Formula & Symmetry & Case & Functional & Remark & Result \\
\hline
α-cristobalite SiO2(101) surface with 4.9 single silanol groups per nm² & - & band of the antisymmetric deformation of CH3 bonded to O (4 modes per cell) at the reacting site after the step O-Hf(OMe)3* + H2O → O-Hf(OH)(OMe)2* + MeOH (earlier: Hf(OMe)4 monomer binds at O-H and loses OMe as MeOH), cell area 1.6 nm² & rev-vdW-DF2 & such values missed their lab check in r2SCAN+rVV10; the product may have lower forms & harmonic wavenumber (intensity-weighted mean) 1442 cm-1 \\
AgCl(100) & - & reaction Ag* + THF(g) → Ag(THF)* at a top Ag atom (originally bonded to 4 Cl), 1.81 nm² cell & RPBE//r²SCAN+rVV10 & not checked against measurements; the whole slab distorted, so it may not be the real surface & reaction energy of the ligand's uptake 0.29 eV \\
amorphous In-Ga-Zn oxide (In:Ga:Zn = 5:1:6) & - & O atom (bonded to 4 Zn; 3.61 Å from the defect) at interstitial H (charge -1; as H on metal; nearest metals Zn at 1.7 Å, In at 1.9 Å, Zn at 2.2 Å, Zn at 3.3 Å and Zn at 3.3 Å) & HSE06 on r²SCAN geometries & such values missed their lab check; a learned potential made the glass; usually not the lowest form at this charge; the sign means little, as η is near 1 & quadrupole coupling C_Q of ¹⁷O 1.43 MHz \\
In-Ga-Zn oxide (amorphous, 2:1:3 metal atomic ratio) & - & O atom (of a hydroxyl; neighbours Zn at 1.99 Å (which has 4 O), Zn at 2.02 Å (4 O), Zn at 2.02 Å (3 O); H at 1.001 Å; 1.0 Å from the defect) at interstitial H (charge -1; as a hydroxyl; nearest metals Zn at 2.1 Å, Zn at 2.3 Å, Zn at 2.4 Å, In at 2.5 Å and In at 2.7 Å) & r2SCAN meta-GGA & not checked against measurements; a learned potential made the glass; the structure isn't a minimum in HSE06; metals trap two of the electrons, and in HSE06 such forms are almost never as stable as charge +1; includes a lasting rearrangement of the glass; without the cell's charged background, about 0.2 eV higher per unit of positive charge; with the core hole its sign may differ & initial-state O 1s binding-energy shift (relative to its element's mean in the defect-free film) 0.48 eV; initial-state O 1s binding-energy shift (relative to the same atom without the defect) 0.99 eV \\
monoclinic HfO2 & P21/c & Mg on Hf's site next to Zr on Hf's site, charge 0, atom: Zr with 7 O at 2.04 to 2.27 Å, part of the defect & PBEsol ΔSCF on r²SCAN geometries & such values missed their lab check, which had only other elements & core-level Zr 3d binding-energy shift (relative to Zr on Hf's site at charge 0) 0.03 eV \\
AlN (10-10) face with all top aluminum sites singly occupied by NH2 and all top nitrogen sites singly occupied by hydrogen & - & N atom (bonded to 2 C and Hf) of intact adsorbed Hf(NMe2)4, coverage 1.08 × 10¹⁴ cm⁻² & r²SCAN ΔSCF on r²SCAN+rVV10 geometries & not checked against measurements & core-level N 1s binding-energy shift (relative to N bonded to 2 C and Hf in gaseous Hf(NMe2)4) -1.74 eV; initial-state part of the N 1s shift (relative to N bonded to 2 C and Hf in gaseous Hf(NMe2)4) -0.91 eV; final-state (screening) part of the N 1s shift (relative to N bonded to 2 C and Hf in gaseous Hf(NMe2)4) -0.83 eV \\
amorphous SiOₓ with x = 1.5 (modelled as Si44O66) & - & reaction Si-O + H2 → Si-H + H-O of one molecule with one Si-O bond, at one 1.66 Å bond picked for a low transition state, with the attacked Si bonded to 2 O and 2 Si, and the leaving O to 2 Si at an angle of 147° to the bond & r²SCAN on r²SCAN+rVV10 geometries & not checked against measurements; the glass is a bond-switching model & energy of the molecule beside the bond before it reacts (relative to the free gas and the empty glass) -0.05 eV \\
sinoite (disilicon dinitride oxide) & - & point defect Cu(Si), total spin moment of 2 μB in the -1 charge state and 1 μB in the -2 charge state & r2SCAN meta-GGA & such values missed their lab check & emission width at 0 K (electron capture at charge -1) 0.54 eV; emission width at 0 K (hole capture at charge -2) 0.52 eV \\
In-Ga-Zn oxide (amorphous, 1:3:6 metal atomic ratio) & - & In atom (with a share of the trapped electrons; neighbours O at 2.06, 2.11 and 2.18 Å; nearest metal Ga at 2.63 Å; 1.62 Å from the defect) at an O vacancy (charge 0; the missing O was bonded to 1 In, 1 Ga and 2 Zn; nearest metals In at 1.6 Å, Ga at 1.9 Å, Zn at 2.1 Å, Zn at 2.1 Å and Zn at 3.5 Å) & HSE06 on r²SCAN geometries & such values missed their lab check, which had only other elements; a learned potential made the glass & quadrupole coupling C_Q of ¹¹⁵In -296 MHz; field-gradient asymmetry η 0.82 \\
perovskite-type SrZrO3/BaZrO3 superlattice with (111) interfaces & - & 1 and 1 cation planes in turn, stress-free, space group Pmn21, pseudocubic axes a ≤ b ≤ c & DFT (PBEsol) & not checked against measurements; the cell is polar, so this may be a frozen ferroelectric's response & ionic polarization from formal charges 2.9 μC/cm² \\
conversion of adsorbed CH2C(O)CHCO and adsorbed oxygen into adsorbed CHC(O)CHCO and adsorbed OH on Rh(100) & - & - & r²SCAN+rVV10//rev-vdW-DF2 & the same calculation in rev-vdW-DF2 missed its lab check & activation barrier from the separately adsorbed reactants 1.40 eV \\
In-Ga-Zn oxide (amorphous, 1:4:1 metal atomic ratio) & - & O atom (bonded to 1 Ga and 2 Zn; 2.83 Å from the defect) at interstitial H (charge -1; as a hydroxyl; nearest metals Zn at 2.4 Å, Ga at 2.5 Å, Zn at 2.6 Å, Ga at 2.6 Å and In at 3.1 Å) & r2SCAN meta-GGA & such values missed their lab check; a learned potential made the glass; metals trap two of the electrons, and in HSE06 such forms are almost never as stable as charge +1; includes a lasting rearrangement of the glass; the sign means little, as η is near 1 & quadrupole coupling C_Q of ¹⁷O -4.80 MHz; field-gradient asymmetry η 0.99 \\